Compound, Symmetry, Method, Density [g/cm³], Energy above competing phases [meV/atom], Cohesive energy [eV/atom], experiment
Bi3Ba5, "P63/mcm, no. 193", r²SCAN+rVV10, 6.18, -42, 3.50, "density = 6.31 g/cm³ (Mn5Si3 type, X-ray diffraction)"